orthorhombic Zr3Pt2CuInSn2(132) slab [Imm2, no. 44]
functional: r2SCAN
remark: may be polar
surface energy σ: 1.88 J/m^2

orthorhombic Y2PtSi6(110) slab [Cmce, no. 64]
functional: r2SCAN
surface energy σ: 1.47 J/m^2

cubic Na2ZnF4(311) slab [Fd-3m, no. 227]
functional: r2SCAN
surface energy σ: 0.64 J/m^2

nickeline (NiAs) [P63/mmc], (11-24) surface, no spin
functional: PBEsol
surface energy σ: 1.13 J/m^2

monoclinic Li4WO5(100) slab [C2/c, no. 15]
functional: r2SCAN
surface energy σ: 0.69 J/m^2

monoclinic TlCd2O2(BO3) [C2/m, no. 12], (111) slab
functional: r2SCAN
surface energy σ: 0.80 J/m^2

rhombohedral SrZr3C2N2(0001) slab [R-3m, no. 166]
functional: r2SCAN
surface energy σ: 1.53 J/m^2

trigonal Y6Ni23(10-10) slab [P3m1, no. 156]
functional: r2SCAN
surface energy σ: 1.82 J/m^2

tetragonal CsLaIr4Si4(001) slab [P4/mmm, no. 123], another cut
functional: r2SCAN
surface energy σ: 0.52 J/m^2

monoclinic AlWO4(111) slab [P21/c, no. 14]
functional: r2SCAN+U
surface energy σ: 1.11 J/m^2

orthorhombic NiPtSi2(101) slab [Pmn21, no. 31], no spin
functional: r2SCAN
surface energy σ: 1.42 J/m^2

tetragonal MoO3 (molybdenum trioxide) [I-42d, no. 122], (112) slab
functional: r2SCAN
surface energy σ: 0.43 J/m^2